| compound | space group | case | method | remark | result |
|---|---|---|---|---|---|
| unmodified WO$_3$(001) in the monoclinic phase | - | ordered monolayer of the alcohol C12H26O (R-OH → RO* + H*, R = dodecyl, H* on a surface anion), 3.69 × 10¹⁴ molecules/cm², 2 per cell | rev-vdW-DF2 | this kind of calculation missed its lab check; such tilts were far too large; protons moved, so the layer isn't quite the equation's product | average chain tilt angle with respect to the surface normal 50 degrees |
| fluorine-terminated rutile SnO$_2$(110) slab (4.7 on-top and 4.7 bridge-site F per nm²) that has adsorbed 3.1 HF per nm² | - | removal of one surface atom as H2O(g), 1.29 nm² surface cell | RPBE//r²SCAN+rVV10 | not checked against measurements; a rebuilt layer, which a real surface needn't reach; an upper bound; sensitive to the slab's thickness | energy required for removal at the least strongly held site found, any ligands being taken from the surface 1.49 eV |
| monolayer h-BN | - | reaction HfCl4 → HfCl3* + Cl* (dissociative adsorption), 1.35 nm² supercell | r²SCAN+rVV10 | the saddle may be that of another motion; so low a frequency is only rough | TS imaginary frequency (lower bound) 26 cm^-1 |
| a-Si$_3$N$_4$ surface bearing 4.3 NH$_2$ groups and 4.3 NH groups per nm² | - | reaction N-H* + Si3H8 → N-SiH2(SiH3)* + SiH4, 1.16 nm² supercell, gas pressure 10 Pa | transition-state theory on ωB97M-V//r²SCAN+rVV10 | not checked against measurements; its edge-sharing tetrahedra may be unusually reactive; one patch of a glass that a learned potential made; other bonds change too; the slab has a lower form | E$_a$ for desorption of the gaseous product (Arrhenius, 250 °C) 0.27 eV; 250 °C desorption rate constant of the gaseous product, as log10(k/s⁻¹) 12.1 |
| reaction Ti(CH3)* → Ti* + CH3* on Si-terminated TiSi(210) (axes b < c < a) | - | - | rev-vdW-DF2 | this method puts whole depositions too far uphill | reaction energy with each species adsorbed separately 0.71 eV |
| otherwise clean Si(001)-2×1 with its in-plane lattice constant strained by −3.0% | - | reaction SiH2* → SiH* + H* (decomposition of an adsorbed fragment; the group's H moves to a surface Si atom that is bonded to its site) bridging neighbouring atoms of two dimers in one row (Si and Si), 2.22 nm² surface cell | r²SCAN+rVV10 | not checked against measurements | reaction energy to the product at the most stable site found -0.44 eV |
| gas-phase ligand exchange Ir(MeCp)(chd) + AlCl3 → Ir(chd)Cl + Al(MeCp)Cl2 | - | chd: 1,3-cyclohexadiene | transition-state theory with Eckart tunneling on PBE0-D3(BJ)//ωB97X-D3(BJ) | not checked against measurements; in ωB97M-V at 300 °C it's limited by the products' separation, so only an upper bound | log10 k at 100 °C (high-pressure limit, k in cm³ molecule⁻¹ s⁻¹) -28.2; log10 k at 200 °C (high-pressure limit, k in cm³ molecule⁻¹ s⁻¹) -24.0; log10 k at 300 °C (high-pressure limit, k in cm³ molecule⁻¹ s⁻¹) -21.2; log10 k at 400 °C (high-pressure limit, k in cm³ molecule⁻¹ s⁻¹) -19.2 |
| orthorhombic AlCu$_3$ | Pmmn | randomly distributed Cu_Al substitutional defects, 25% of Al sites, equivalent to 6.2 per 100 total lattice sites, no thermal vibrations, isotropic average | LDA + Kubo-Greenwood on PBEsol geometries | not checked against measurements | residual (zero-temperature) resistivity 7.2 μΩ·cm; residual resistivity per unit defect concentration 1.2 μΩ cm per % of sites |
| α-Al2O3 | R-3c | interstitial N, in its lowest form at each charge | DD-r²SCAN | not checked against measurements | trap level E$_t$ − E$_v$ (0/-1) 5.02 eV; d(E$_T$ − E$_V$)/dp, 0/-1 level 1 meV/GPa; d(E$_C$ − E$_T$)/dp, 0/-1 level 49 meV/GPa |
| a-In-Ga-O (cation ratio In:Ga = 3:1) | - | Ga atom (bonded to 5 O at 1.92 to 2.10 Å), non-defective cell, melt-quench realization 4 | DFT-r2SCAN | such values missed their lab check; a learned potential made the glass | nuclear quadrupole coupling constant C_Q of ⁷¹Ga 11.9 MHz; asymmetry parameter of the nuclear quadrupole interaction 0.43 |
| SiGe (F-43m) with Al on 6.25% of the Si sites (1.5×10²¹ cm⁻³) | - | ordered alloy, periodic array of neutral dopants, at the undoped r2SCAN lattice, no spin-orbit coupling | HSE06 on r²SCAN geometries | not checked against measurements | rms hole–impurity matrix element times supercell volume at momentum transfer 0.80 Å⁻¹, 0.36 eV from the band edge 88 eV Å³ |
| (001) silicon with a nitrided SiO$_2$ dielectric | - | Si atom (bonded to 1 H at 1.51 Å, 1 O at 1.64 Å and 2 Si at 2.34 Å; bonded to the added H; 1.3 Å into the Si from the interface) at a regular Si-Si bond with added 2 H (charge 0; 1.3 Å into the Si from the interface) in a stack | PBEsol ΔSCF on HSE06 geometries | atoms' shifts narrowly missed their lab check; one small model of the interface; the frozen core made Si's shifts 12% too large in test molecules | Si 2p binding energy shift with respect to the same atom without the defect 0.09 eV; initial-state term of ΔE$_B$(Si 2p) relative to the same atom in the defect-free model -0.10 eV; final-state contribution to the Si 2p core-level shift relative to the same atom without the defect 0.19 eV |
| clean ruthenium (0001) surface | - | reaction MoCl5 → MoCl4* + Cl* at a full inhibitor layer of acetic acid (bound by AcOH → C2H3O2* + ½ H2; 7.6 per nm²), 1.57 nm² supercell, gas pressure 10 Pa | transition-state theory on r²SCAN+rVV10 | not checked against measurements; a product has no bond to the surface, and might desorb; each molecule is taken to wait as the bound ion; the inhibitors move aside, over an unknown barrier; with estimated vibrations | decadic logarithm of the reverse reaction rate constant, k in s⁻¹, at 400 °C 5.1 |
| an O vacancy with added S near the interface of amorphous Al2O3 on amorphous InGa3Zn2O8 | - | 0.7 Å into the amorphous Al2O3 from interface 1 | DFT-HSE06 | one site in one model; one charge is only metastable; includes a wider rearrangement of the stack; an unsure charge correction; its depth differs with its charge; this method missed its lab check | (+2/+1) charge transition level above the a-InGa$_3$Zn$_2$O$_8$ VBM 4.47 eV |
| amorphous Si$_2$N$_2$O with surface coverages of 1.7 nm⁻² for NH$_2$, 3.4 nm⁻² for OH and 3.4 nm⁻² for NH | - | reaction N-H* + Hf(NMe2)4 → N-Hf(NMe2)3* + HNMe2 (Hf(NMe2)4 = tetrakis(dimethylamido)hafnium), 1.18 nm² supercell, gas pressure 10 Pa | transition-state theory on HSE06-D3(BJ)//r²SCAN+rVV10 | r2SCAN+rVV10 missed its lab check on sticking probabilities; crowded by its periodic images; its edge-sharing tetrahedra may be unusually reactive; one patch of a glass that a learned potential made; the adsorbed molecule has a nearly broken bond; the saddle may be that of another motion; the slab has a lower form; with estimated vibrations | log10 of the site-normalised net rate (s⁻¹) at 150 °C, parallel reactions not considered 1.9; log10 of the site-normalised net rate (s⁻¹) at 250 °C, parallel reactions not considered -0.2; log10 of the site-normalised net rate (s⁻¹) at 350 °C, parallel reactions not considered -1.7; log10 of the site-normalised net rate (s⁻¹) at 450 °C, parallel reactions not considered -2.7 |
| gaseous AlCl(NEtMe)⁺ | - | singlet, rearranged, cation of: chloro(ethylmethylamido)aluminium | ωB97X-D3(BJ) | - | R_Al–Cl 2.018 angstrom; R_Al–N 1.717 angstrom |
| gas-phase TiCl$_4$ fragmenting into TiCl$_3$ and atomic chlorine | - | - | B2GP-PLYP-D3(BJ)//ωB97X-D3(BJ) | not checked against measurements | ΔE$_{diss}$(0 K) 4.01 eV |
| Li adatom on a freestanding 1T-phase PtSe$_2$ monolayer | - | - | DFT-HSE06 | not checked against measurements | binding energy of the free neutral atom to the sheet (positive if bound) 1.99 eV |
| Re_4 cluster supported on a WSe$_2$ monolayer | - | not reacted with the substrate | HSE06+D3(BJ)//r²SCAN+rVV10 | the same calculation in r2SCAN+rVV10 missed its lab check | energy of the heaped or upright form less the flat-lying form -0.13 eV |
| gas-phase ion-pair formation e⁻ + InMe2(OAc) → InMe2⁺ + OAc⁻ + e⁻ | - | - | ωB97M-V//ωB97X-D3(BJ) | not checked against measurements | reaction threshold energy from thermochemistry at 0 K 7.24 eV |
| formation of [Ni(C$_3$H$_4$N$_2$)$_2$(H$_2$O)$_4$]²⁺ from [Ni(C$_3$H$_4$N$_2$)(H$_2$O)$_5$]²⁺ and C$_3$H$_4$N$_2$ in aqueous solution with release of H$_2$O | - | ligand, in any protonation state: imidazole | ωB97M-V/SMD//B3LYP-D4 with 12 explicit outer waters | this method missed its lab check; the method's mean absolute error on like measurements is 1.8 log units | log10 of the complex formation constant at 25 °C 4.5; ΔG° of reaction at 25 °C -26.0 kJ/mol |
| gas-phase HOBr fragmenting into OH and atomic bromine | - | - | r²SCAN-D4//ωB97X-D3(BJ) | not checked against measurements | ΔE$_{diss}$(0 K) 2.05 eV |
| non-crystalline InGaZnO$_4$ formed by cooling at 3 kelvin per picosecond | - | In atom (neighbours O at 2.03, 2.11, 2.17 and 2.23 Å; H at 2.02 Å; nearest metal In at 3.14 Å; 2.02 Å from the defect) at an O vacancy holding one H (charge +1; as H on metal; the missing O was bonded to 3 In; nearest metals In at 2.1 Å, In at 2.1 Å, In at 2.2 Å, Zn at 2.9 Å and Ga at 3.4 Å) | DFT-r2SCAN | such values missed their lab check, which had only other elements; a learned potential made the glass | ¹¹⁵In quadrupole coupling C_Q (eQV_zz/h) 201 MHz; asymmetry parameter of the nuclear quadrupole interaction 0.48 |
| slab model of the orthorhombic Pca21 Hf$_{0.5}$Zr$_{0.5}$O$_2$ (010) surface (free-standing, 6 cation layers) | - | c as the polar axis, Hf layers alternating with Zr layers, each surface carrying 2 adsorbed NH$_3$ per 27 Å² | one-shot HSE06 on r²SCAN+rVV10 orbitals and geometries | not checked against measurements; sensitive to the arrangement of H | ionization energy shift with respect to the bare film (referenced to the bulk band edge, average of both faces) -3.21 eV |